Simulation summary

| crystal | space group | case | method | remark | result | measured |
|---|---|---|---|---|---|---|
| InGaAl₂N₄ | Cm | - | DFT-PBEsol | - | static relative permittivity 10 | - |
| PbCdGeS₄ | I4̄ | biaxial ε_∥ = +2.4%, (001) plane | DFT-PBEsol | - | average volume per atom 27 Å3/atom | - |
| Sc₂TlBi₃ | P6̄m2 | - | PET-OMat-S (machine-learned potential) | - | formation energy from the elements -0.3 eV atom⁻¹ | - |
| CsGaOSe | Pmm2 | external pressure of 1.5 GPa | DFT-PBEsol | - | average volume per atom 24 Å3/atom | - |
| CaCl2-type VO₂ | - | - | PET-OMat-S (machine-learned potential) | doubtful: it relaxed to a cell whose proportions differ from the given one's by over 8% | total-energy difference E − E_C2/m -22.33 meV per atom | - |
| GeSi3 | P-4m2 | - | DFT-PBE | - | computed band gap 0.4 eV | - |
| SrPbTiSnO₆ | P4mm | with the lattice vectors of BaSrTiSnO₆ | DFT-PBEsol | doubtful | conduction-band effective mass 0.72 m_e | - |
| cubic WO₃ | - | - | GW (G0W0@PBEsol) | - | computed band gap 1.1 eV | WO3 (phase not stated): band gap 2.7 eV (indirect, approximate) |
| NiCuAl₂ | P4/mmm | biaxial ε_∥ = -3%, (110) plane | DFT-PBE | - | (110) out-of-plane strain 2.093 % | - |
| LuZnTlC2 | P-4m2 | - | SevenNet-0 (machine-learned potential) | without LO-TO splitting | maximum zone-center phonon frequency (no LO-TO splitting) 488 cm⁻¹ | - |
| GaBi | P6₃/mmc | - | WC | doubtful: it includes the strain energy of another functional's geometry | E − E(CsCl-type) 5.46 meV per atom | - |
| LiBiV2O7 | C2 | - | B3LYP | - | computed lowest direct bandgap 3.980 eV | - |
| Ba3Ga3Si2VO14 | P321 | - | DFT-PBE | doubtful | conduction-band effective mass 1.66 m_e | - |
| In₃P₂As | P3m1 | +1.5% (0001) biaxial strain, out-of-plane dimension fixed | DFT (LDA) | - | energy difference ΔE with respect to the unstrained lattice 5.619 meV per atom; mean biaxial stress (tension positive) 2.251 GPa | - |
| TiZrCN | R3m | - | DFT-r2SCAN | - | average volume per atom 11 Å3/atom | - |
| BaCaTi2O6 | P4/mmm | +1% uniaxial strain along [110], other dimensions held | DFT-r2SCAN | - | mean NN distance 2.111 Å; shortest bond length from Ba to its first coordination sphere 2.779 Å; longest Ba–neighbour distance in the first coordination sphere 2.861 Å | - |
| GaIn₆P₇ | R3m | - | GFN1-xTB (tight binding) | - | average volume per atom 26 Å3/atom | - |
| TiNbN₂ | C2/m | - | DFT-PBE | doubtful: it includes the strain energy of another functional's geometry | formation energy from the elements -1.4 eV atom⁻¹ | - |
| WMo₃S₆Se₂ | Pmm2 | - | r²SCAN+D3(BJ) | - | harmonic mean of the directional hole effective masses 0.767 m_e | - |
| YScAlN3 | C2/m | +2.4% uniaxial strain along [001] | DFT-PBE | - | a-axis lattice constant 10.53 Å; b-axis lattice constant 3.191 Å; c lattice constant 9.278 Å; density 4.774 g/cc; mean NN distance 2.156 Å; shortest bond length from Y to its first coordination sphere 2.309 Å | - |
| NbTi3O8 | C2/m | -1.2% biaxial strain in the (100) plane | DFT-r2SCAN | doubtful: the average over energy may be far from the value at the Fermi level itself, and can even change the other way | DOS within ~0.4 eV of E_F 0.347 states/eV per atom | - |
| ZrSi2O6 | C222 | - | DFT-r2SCAN | - | density 2.631 g/cc; mean NN distance 1.653 Å; a-axis lattice constant 5.165 Å; b-axis lattice constant 9.915 Å; c lattice constant 5.999 Å; mean distance d_avg of the 4 nearest atoms from the Zr site 1.953 Å | - |
| K₂Li₈TaNbO₁₀ | P1 | - | optB86b-vdW | - | computed band gap 4.2 eV | - |
| MnCo₇ | P4/mmm | biaxial ε_∥ = +2%, (110) plane | DFT-PBE | doubtful | energy difference ΔE with respect to the unstrained lattice 9.602 meV per atom | - |
| Rb₂LiBiCl₆ | P4/mmm | - | PET-OMat-S (machine-learned potential) | - | c44 3.69 GPa | - |
| ordered Si₀.₇₅Sn₀.₂₅ | P4̄m2 | biaxial ε_∥ = -1.6%, (001) plane | DFT (LDA) | without LO-TO splitting | maximum zone-center phonon frequency (no LO-TO splitting) 472 cm⁻¹ | - |
| ordered ZrS₁.₅Te₀.₅ | Pmn2₁ | biaxial ε_∥ = -1%, (010) plane | rev-vdW-DF2 | - | a-axis lattice constant 3.559 Å; b-axis lattice constant 13.14 Å; c lattice constant 6.217 Å; density 4.639 g/cc; mean NN distance 2.577 Å; shortest bond length from Te to its first coordination sphere 2.865 Å | - |
| NaNbS₂ | P6₃/mmc | biaxial ε_∥ = -1.5%, (101̄0) plane | PET-OMAD-S (machine-learned potential) | - | lowest zone-center optical phonon frequency (negative if imaginary) 56.34 cm⁻¹ | - |
| GeSiCSn | Pmm2 | external pressure of 8 GPa | DFT-r2SCAN | - | DOS within ~0.2 eV of E_F 0.231 states/eV per atom; average Fermi velocity 9.152 10⁵ m/s | - |
| InAlO3 | R3c | +1% biaxial strain in the (10-10) plane | SevenNet-0 (machine-learned potential) | - | average volume per atom 11 Å3/atom | - |
| NiAgAl₃ | P3m1 | - | SevenNet-l3i5 (machine-learned potential) | - | average volume per atom 16 Å3/atom | - |
| CoPt3Sn4 | R3m | - | DFT-r2SCAN | - | density of states at the Fermi energy 0.473 states/eV per atom | - |